Simulation summary

Within HISS, an O vacancy with added NH near the interface of amorphous La2O3 on amorphous SiO2 (1.8 Å into the amorphous La2O3 from interface 1) (remark: one site in one model; shallow levels aren't counted; the passivant doesn't stay bonded at the defect; includes a wider rearrangement of the stack; a more oxidized form may be more stable; its depth differs with its charge) is found to have a stable charge state at the VBM of amorphous La2O3 of 6 e and a most stable charge state when EF lies at the CBM of a-La2O3 of -2 e.